Calculated properties

- niobium diselenide (space group P-6m2), Ir_Nb center (site 1 of 3), 1 out of 12: r2SCAN+D3(BJ) density of states within about 0.4 eV of the Fermi level 0.644 states/eV per atom
- ordered Ba0.2Ca0.8Te (space group C2/m): hybrid DFT (HSE06) computed band gap 2.27 eV
- Sc4Ir3Ag (space group P4/mmm): OFR2 (remark: doubtful) density of states within about 0.4 eV of the Fermi level 0.453 states/eV per atom
- MgAl2Se4 (space group I-42m): TM volume 24.6 Å³/atom